First-principles data

V5MoRu4 [P4/mmm] / r²SCAN / calculated bandgap 0.00 eV